Calculated properties

1. thermal ALD of TaN on N-terminated ε-TaN(10-11) from TaI5, then NH3, then H2, doses: 10 Pa for 2 s then 100 Pa for 10 s then 100 Pa for 10 s, with 5 s purges: a mean-field microkinetic model on RPBE//rev-vdW-DF2 (worse than guessing on published processes) (remark: this model missed its lab check; the model lacks some of a nitride's states, so a lack of growth may be false; the window has gaps; a dose's limit may be the assumed depth at some temperatures) highest temperature of the ALD window (scanned from 50 to 400 °C) 400 °C
2. thermal Ni(CH2CHCH2)Cp/O$_{3}$ ALD of Ni on Ni(111), doses: 10 Pa for 2 s then 100 Pa for 10 s, with 5 s purges: a mean-field microkinetic model on optB88-vdW//rev-vdW-DF2 (worse than guessing on published processes) (remark: this model missed its lab check; the growth of metal is probably false, as such processes give oxides; the model has no sink for the precursor's carbon, so any that stays limits growth; no sign that the precursor is stable; saturation is unsure, as dense layers rebuild the surface) highest temperature of the ALD window (scanned from 50 to 400 °C) 400 °C